compound  symmetry  theory  average volume per atom [Å³ per atom]
Na2BeNF  P63/mmc  r²SCAN  10.5